Simulation summary

bare W(110) versus amorphous Si3N4 with 4.3 NH2 and 4.3 NH per nm², initial uptake of tetrakis(dimethylamido)hafnium after the inhibitor isopropanol (100 Pa; a layer with a one-molecule gap in each cell wherever it stays), 10 Pa precursor partial pressure; transition-state theory on optB88-vdW//r2SCAN+rVV10 (no better than guessing on published processes) (remark: r2SCAN+rVV10 missed its lab check on sticking probabilities; first steps on ideal surfaces, not a film's selectivity; one patch of a glass that a learned potential made; the slab has a lower form; this approach missed its lab check on selectivity; uptake on Si3N4 is rough; uptake on W(110) is rough); log10 of the W(110)/Si3N4 uptake rate ratio at 150 °C: -11.4; log10 of the W(110)/Si3N4 uptake rate ratio at 250 °C: -9.6; log10 of the W(110)/Si3N4 uptake rate ratio at 350 °C: -8.1